Calculated properties

| formula | space group | method | average distance from the Ti site to its 12 nearest neighbors [Å] |
|---|---|---|---|
| Sb4SrTiZn4 | P2/m | GGA-PBEsol | 3.323 |
| Al5Ti | C2/m | GGA-PBE | 2.843 |